DFT-r2SCAN predicts that Rh3AuGa2 (space group P4/mmm) has a states at the Fermi level of 0.47 per eV per atom. r²SCAN+U predicts that WVF6 (space group R-3, #148) has a mean electron effective mass of 2.70 electron masses.